First-principles data

Ba4GaON3 in Pbca; hybrid DFT (HSE06); calculated direct band gap: 2.20 eV; bandgap calculated with spin–orbit coupling (SOC): 2.16 eV
C8H10Br2N6Zn in P-1; hybrid DFT (HSE06); calculated direct band gap: 3.82 eV; bandgap calculated with spin–orbit coupling (SOC): 3.80 eV